First-principles data

* La2Ni8AlSi (Immm): r²SCAN formation energy -0.46 eV per atom
* Al5 Ni1 (No. 123): r²SCAN formation energy -0.22 eV per atom
* Ag5 Ba2 Bi1 S4 Se2 (No. 12): GGA-PBEsol formation energy -0.74 eV per atom
* SrCuGa (P4/nmm): r²SCAN formation energy -0.30 eV per atom
* Cu4 Ge2 Zr3 (No. 189): optB88-vdW formation energy -0.48 eV per atom
* PbMgCd2Zn2Se6 (Cm): WC (remark: doubtful: it includes the strain energy of another functional's geometry) formation energy -0.64 eV per atom
* Ni1 Pd2 Ru5 (No. 139): GGA-PBEsol formation energy 0.21 eV per atom
* Ge1 Pt1 Sn1 (No. 216): revTPSS formation energy -0.36 eV per atom
* Ga1 Hf2 Nb1 (No. 123): HSE06 formation energy -0.25 eV per atom
* Cd1 Ge1 K2 S4 (No. 5): PET-OMAD-S+D3(BJ) (machine-learned potential) formation energy -0.96 eV per atom
* F6 K1 Ta1 (No. 166): r²SCAN formation energy -3.51 eV per atom
* Al1 Cd1 In1 Se4 (No. 82): r2SCAN+D3(BJ)-ATM (remark: doubtful: it includes the strain energy of another functional's geometry) formation energy -0.84 eV per atom
* Au1 Cs2 I1 (No. 225): r²SCAN formation energy -1.11 eV per atom
* Ba2TiSnS6 (R-3): LDA formation energy -1.47 eV per atom
* Al1 Te2 Y1 (No. 6): HSE06 formation energy -1.10 eV per atom
* As4 B4 In1 N1 (No. 160): HSE06 formation energy -0.11 eV per atom